Computed values

Within GGA-PBE, HfTi<sub>3</sub>S<sub>2</sub>O<sub>6</sub> in C2/m (remark: doubtful: the cell and its end members may not have kept one structure) is found to have a ΔE<sub>mix</sub> vs. Cmmm HfTi<sub>3</sub>O<sub>8</sub> and Cmmm HfTi<sub>3</sub>S<sub>8</sub> of 176.2 meV atom⁻¹.